DFT results

PBEsol predicts that MgCu₂Sn (P6₃/mmc, No. 194) (remark: doubtful: it includes the strain energy of another functional's geometry) has an E_form of -0.08 eV per atom.